{"formula": "BaY₂O₄", "sg": "Pnma", "xc": "r2SCAN+rVV10, averaged at 300 K", "direction-averaged hole mass [m0]": 3.14}
{"formula": "B3 MgS", "xc": "r2SCAN, without spin-orbit coupling, averaged at 300 K, over all directions", "direction-averaged hole mass [m0]": 1.578}
{"formula": "orthorhombic GeS₂", "sg": "Fdd2", "xc": "r2SCAN+rVV10, averaged at 300 K", "direction-averaged hole mass [m0]": 7.82}
{"formula": "bixbyite In₂O₃", "xc": "r2SCAN, averaged at 300 K, over all directions", "direction-averaged hole mass [m0]": 5.52}
{"formula": "KIn₅S₈", "sg": "Cm", "xc": "r2SCAN+rVV10, without spin-orbit coupling, averaged at 300 K, over all directions", "direction-averaged hole mass [m0]": 1.09}
{"formula": "InGeSe", "sg": "R-3m", "xc": "r2SCAN+rVV10, without spin-orbit coupling, averaged at 300 K, over all directions", "direction-averaged hole mass [m0]": 0.20}
{"formula": "orthorhombic CaZrO₃", "sg": "Pnma", "xc": "r2SCAN, averaged at 300 K, over all directions", "direction-averaged hole mass [m0]": 2.69}
{"formula": "breyite (CaSiO3)", "sg": "P-1", "xc": "r2SCAN, averaged at 300 K, over all directions", "direction-averaged hole mass [m0]": 3.14}